Simulation summary

At the LDA level, the (001) surface of MoP4 [C2/c] (5.5 Å film) shows a N(E) within ~0.2 eV of E_F of 0.375 states/eV per atom. According to WC, a (110) film of VFe (about 10 Å thick, with cobalt in place of the outermost vanadium) (remark: doubtful) has a N(E) within ~0.2 eV of E_F of 1.161 states/eV per atom, a spin polarization near the Fermi level of -16.37 % and a max. atomic spin moment m_s of 2.498 μB. At the PBE level, the (110) surface plane of Al2Cu [Immm] (11.3 Å thick) shows a N(E) within ~0.2 eV of E_F of 0.361 states/eV per atom. At the r2SCAN level, the (100) surface plane of PdSn [Pnma] (12.3 Å thick) (remark: doubtful) shows a N(E) within ~0.2 eV of E_F of 0.360 states/eV per atom. According to PBEsol, the (10-10) surface of TiCrAlC [P-3m1] (7.7 Å film) (remark: doubtful) has a N(E) within ~0.2 eV of E_F of 1.030 states/eV per atom. According to r2SCAN, the (010) surface plane of HfTiNbN3 [Imm2] (6.5 Å thick) has a N(E) within ~0.2 eV of E_F of 0.293 states/eV per atom. At the LDA level, the (010) surface plane of CoNiGeSi [P2_1/m] (8.1 Å thick) shows a N(E) within ~0.2 eV of E_F of 0.578 states/eV per atom. At the PBEsol level, the (11-20) surface plane of AuAg [R-3m] (8.6 Å thick) shows a N(E) within ~0.2 eV of E_F of 0.345 states/eV per atom.